When a 2D sheet of ordered SnS0.5Se1.5 (space group Pm) (1L) is calculated with PBE+D3(BJ), the cleaving energy is 0.35 J/m2.